DFT-r2SCAN predicts that W2BiO7 (space group P2/c) has a shear modulus G of 74 GPa and a tensile modulus of 178 GPa. DFT-r2SCAN predicts that Ni3Pd (space group Pmma) has a shear modulus G of 83 GPa and a tensile modulus of 218 GPa. DFT-r2SCAN predicts that cherepanovite (rhodium monoarsenide) has a shear modulus G of 69 GPa and a tensile modulus of 182 GPa. DFT-r2SCAN gives InScO3 (space group Ibca) a shear modulus G of 71 GPa and a tensile modulus of 189 GPa. DFT-r2SCAN predicts that NbBiNa2O6 (space group R3) has a shear modulus G of 70 GPa and a tensile modulus of 179 GPa. DFT-r2SCAN gives W2TiN3 (space group P-62c) a shear modulus G of 242 GPa and a tensile modulus of 598 GPa. DFT-r2SCAN gives NiLuEr (space group Pnma) a shear modulus G of 23 GPa and a tensile modulus of 63 GPa. DFT-r2SCAN predicts that Rh2In2O7 (space group Fd-3m) has a shear modulus G of 78 GPa and a tensile modulus of 209 GPa. r2SCAN+rVV10 gives PbCaS2 (space group P4/mmm) a shear modulus G of 35 GPa and a tensile modulus of 89 GPa. DFT-PBEsol predicts that Rh4Ga3Sn (space group P4/mmm) has a shear modulus G of 61 GPa and a tensile modulus of 166 GPa. DFT-r2SCAN gives Li3Au2Ge2 (space group R-3m) a shear modulus G of 31 GPa and a tensile modulus of 79 GPa. DFT-r2SCAN predicts that Os3Sn4O14 (space group Pmn2_1) has a shear modulus G of 103 GPa and a tensile modulus of 271 GPa. DFT-r2SCAN gives ThLi2Te3 (space group Fddd) a shear modulus G of 14 GPa and a tensile modulus of 35 GPa. r2SCAN+rVV10 predicts that As4SeS2 (space group Pnma) has a shear modulus G of 6 GPa and a tensile modulus of 16 GPa. r2SCAN+rVV10 predicts that copper chromate (space group P2_1/c) has a shear modulus G of 35 GPa and a tensile modulus of 90 GPa. r2SCAN+rVV10 gives Ba3Ge5Si (space group P31m) a shear modulus G of 34 GPa and a tensile modulus of 84 GPa. DFT-r2SCAN gives Cd3Cs2S4 (space group Ibam) a shear modulus G of 13 GPa and a tensile modulus of 32 GPa. DFT-r2SCAN gives Ti3Sr4GeO12 (space group P4/mnc) a shear modulus G of 120 GPa and a tensile modulus of 296 GPa. DFT-r2SCAN predicts that ZrSrB2S6 (space group R-3) has a shear modulus G of 20 GPa and a tensile modulus of 54 GPa. DFT-r2SCAN gives NaSi19C18H15 (space group P1) a shear modulus G of 35 GPa and a tensile modulus of 85 GPa. DFT-r2SCAN predicts that Re4ZrGe2 (space group P4_2/mnm) has a shear modulus G of 98 GPa and a tensile modulus of 261 GPa. r2SCAN+rVV10 gives Th4O7 (space group Fd-3m) a shear modulus G of 85 GPa and a tensile modulus of 221 GPa. Measurements on AgGaS2 (I-42d) find a shear modulus of 19 GPa and a Young's modulus of 52 GPa. r2SCAN+rVV10 predicts that orthorhombic silver thiogallate has a shear modulus G of 20 GPa and a tensile modulus of 55 GPa. r2SCAN+U gives V4O9 (space group C2/c) a shear modulus G of 29 GPa and a tensile modulus of 72 GPa.